Compound  Space group  Method  Fröhlich polaron coupling constant (electron or hole, whichever is larger)
In3GaP4  P-43m  PBEsol's bands and phonons, by Fröhlich's formula  0.2